DFT results

ZnHgTe2 (P-4m2), +0.5% biaxial strain in the (001) plane; Stillinger-Weber (force field); mean atomic volume: 31.0 Å³ per atom